decomposition of surface-bound Ir(CO) to Ir* and CO* on Al/Ir-terminated IrAl (110) by RPBE//rev-vdW-DF2 (remark: this method puts whole depositions too far uphill) -> reaction energy (each species adsorbed separately) 0.21 eV
reaction AlH2I(a) → AlH2(a) + I(a) on Al-terminated γ-TiAl(110) by rev-vdW-DF2 (remark: this method puts whole depositions too far uphill; a bond is so stretched that an adsorbate may be little more than its pieces) -> reaction energy (each species adsorbed separately) 0.37 eV
clean Mo(110) surface, reaction [CH3S]* + MoCl5 → Cl* + [CH3S]MoCl4 at a full inhibitor layer of methanethiol (bound by MeSH → CH3S* + ½ H2; 7.8 per nm²), 1.54 nm² supercell by r2SCAN+rVV10 (remark: not checked against measurements; the separated products may be too high) -> reaction energy (from the separated reactants to the separated products) -0.41 eV
the reaction SiCl2OCH3* → SiClOCH3* + Cl* on Si-terminated NbSi2(10-12) by r2SCAN+rVV10//rev-vdW-DF2 (remark: not checked against measurements) -> reaction energy (each species adsorbed separately) -0.13 eV
surface reaction Al(CH3CH(CH2)CH3)(Cp)(ads) → Al(Cp)(ads) + CH3CH(CH2)CH3(ads) on CoAl(110) with Al/Co termination by r2SCAN+rVV10//rev-vdW-DF2 (remark: this method puts whole depositions too far uphill; the program warned about an electronic state; the slab's lower magnetic state isn't used) -> reaction energy (each species adsorbed separately) 0.36 eV
bare Ru(0001), reaction [C5H6O2]H* + Ru(dmpd)2 → [C5H6O2]Ru(dmpd)* + Hdmpd (Ru(dmpd)2 = bis(2,4-dimethylpentadienyl)ruthenium) at a full inhibitor layer of acetylacetone (enol) (bound by Hacac → C5H7O2* + ½ H2; 2.5 per nm²), less one molecule per cell,, 1.57 nm² cell by rev-vdW-DF2//r2SCAN+rVV10 (remark: not checked against measurements) -> reaction energy (from the separated reactants to the adsorbed products) 0.21 eV, reaction energy (from the separated reactants to the separated products) 0.11 eV
amorphous SiO2 film surface with an areal OH density of 4.1/nm², reaction O-H* + Ta(NMe2)5 → O-Ta(NMe2)4* + HNMe2 (Ta(NMe2)5 = pentakis(dimethylamido)tantalum) at a full inhibitor layer of bis(dimethylamino)dimethylsilane (bound by SiMe2(NMe2)2 + H* → SiC4H12N* + C2H7N; 2.1 per nm²), 1.45 nm² supercell by r2SCAN+rVV10 (remark: not checked against measurements; one patch of a glass that a learned potential made; the slab has a lower form) -> reaction energy (from the separated reactants to the adsorbed products) 0.07 eV, reaction energy (from the separated reactants to the separated products) 0.68 eV
the reaction Al(CH3)F* → AlF* + CH3* on Al-terminated Al3Ti(110) by RPBE//rev-vdW-DF2 (remark: this method puts whole depositions too far uphill) -> reaction energy (each species adsorbed separately) 0.57 eV
cyclo[CH2CH2CH2CH2CH2CH2CH2CH]* → cyclo[CH2CH2CH2CH2CH2CH2CHCH]* + H* on Rh(111) by rev-vdW-DF2 (remark: not checked against measurements) -> reaction energy (each species adsorbed separately) -0.57 eV
amidinate ligand loss (Al(Me-amd)Cl* → AlCl* + Me-amd*) on the Al/Sc termination of Al3Sc(111), Me-amd: N,N'-dimethylacetamidinate by rev-vdW-DF2 (remark: this method puts whole depositions too far uphill) -> reaction energy (each species adsorbed separately) 0.18 eV
reaction SiCl2N(CH3)2* → N(CH3)2* + SiCl2* on Si-terminated MnP-type RhSi(011) (axes b < a < c) by RPBE//rev-vdW-DF2 (remark: not checked against measurements) -> reaction energy (each species adsorbed separately) -0.05 eV
the reaction Zn(Me-amd)(C2H5)* → Zn(Me-amd)* + C2H5* on Ir(111), Me-amd: N,N'-dimethylacetamidinate by RPBE//rev-vdW-DF2 (remark: this method puts whole depositions too far uphill) -> reaction energy (each species adsorbed separately) -0.46 eV
*CH2NH2 → *CH2NH + *H over Cu(111) by optB88-vdW//rev-vdW-DF2 (remark: not checked against measurements) -> reaction energy (each species adsorbed separately) 0.10 eV
CuCl2(001), ligand transfer Cl* + Zn(C2H5)2 → C2H5* + ZnCl(C2H5), which hands C2H5 to a top Cu atom (originally bonded to 4 Cl), 1.67 nm² cell by HSE06-D3(BJ)//r2SCAN+rVV10 (remark: not checked against measurements; a lower magnetic state may exist) -> reaction energy (from the separated reactants to the separated products, in the surface's lowest form found) 0.09 eV
dissociation of adsorbed Ti(NH3)I3 into adsorbed Ti(NH3)I2 and I on the N/Ti-terminated TiN(100) surface by optB88-vdW//rev-vdW-DF2 (remark: this method puts whole depositions too far uphill) -> reaction energy (each species adsorbed separately) 0.58 eV
β-Si3N4(0001) with 6.0 OH and 6.0 NH per nm², reaction O-H* + Mo(NMe2)4 → O-Mo(NMe2)3* + HNMe2 (Mo(NMe2)4 = tetrakis(dimethylamido)molybdenum), 1.50 nm² cell by ωB97M-V//r2SCAN+rVV10 (remark: not checked against measurements; the slab has a lower form) -> reaction energy (from the separated reactants to the separated products) -1.07 eV
the reaction SiHI2* → SiI2* + H* on Si-terminated tetragonal WSi2(112) by r2SCAN+rVV10//rev-vdW-DF2 (remark: not checked against measurements; a pose with a barely broken bond is lower) -> reaction energy (each species adsorbed separately) -0.50 eV
TaI5* + AlCl2* → TaI4* + AlCl2I* step on the (110) surface of Al3Ta with Al termination by rev-vdW-DF2 (remark: this method puts whole depositions too far uphill) -> reaction energy (each species adsorbed separately) -1.70 eV
porous organosilicate glass (SiCOH) with two methyl groups to three Si (modelled as Si27C18O45H54), reaction Si-O + HCl → Si-Cl + H-O of one molecule with one Si-O bond, mean over 3 typical bonds by r2SCAN on r2SCAN+rVV10 geometries (remark: the same calculation in r2SCAN+rVV10 missed its lab check on reaction energies; the glass is a bond-switching model) -> reaction energy (from the free gas and the empty glass, negative if favourable) 0.65 eV
otherwise clean Ge(001)-2×1, reaction BH* → B* + H* (decomposition of an adsorbed fragment; the group's H moves to a surface Ge atom that is two bonds from its site) bridging the two atoms of one dimer (Ge and Ge), 2.56 nm² cell by RPBE//r2SCAN+rVV10 (remark: not checked against measurements) -> reaction energy 0.27 eV
amorphous HfO2 film surface with an areal OH density of 6.7/nm², reaction Hf(NMe2)4 → HfC8H24N4(H)* (in which the surface's O-H bond parts, with what it took from the surface in brackets; Hf(NMe2)4 = tetrakis(dimethylamido)hafnium) at a full inhibitor layer of aniline (bound by aniline + OH* → C6H6N* + H2O; 4.2 per nm²), 1.19 nm² supercell by HSE06-D3(BJ)//r2SCAN+rVV10 (remark: not checked against measurements; a product has no bond to the surface, and might desorb; one patch of a glass that a learned potential made) -> reaction energy (from the separated reactants to the adsorbed products) -0.45 eV
reaction SiH4* + Cl* → SiH3* + HCl* on Si-terminated C54-TiSi2(111) precovered with 7.3 Cl per nm², surface cell area 1.36 nm² by rev-vdW-DF2 (remark: not checked against measurements; the surface itself rearranges; the layer rearranges into a lower form than its reference; an adsorbed state may be short-lived; the layer has a lower arrangement that the search missed; may include a further rebuilding of the surface) -> reaction energy (each species adsorbed separately) 0.56 eV
Si(001)-(2×1), otherwise clean, 1 subsurface Ga atom under the site, reaction H* + H* → H2(g) (recombinative desorption) at neighbouring atoms of two dimers in one row (Si-H and Si-H), 2.36 nm² surface cell by RPBE//r2SCAN+rVV10 (remark: not checked against measurements; a bare dimer is flat rather than buckled in some state; other bonds change too) -> reaction energy (to the separated products) 1.39 eV
the reaction AlHF* → AlH* + F* on Al/Rh-terminated RhAl(110) by RPBE//rev-vdW-DF2 (remark: this method puts whole depositions too far uphill; a bond is so stretched that an adsorbate may be little more than its pieces) -> reaction energy (each species adsorbed separately) 1.32 eV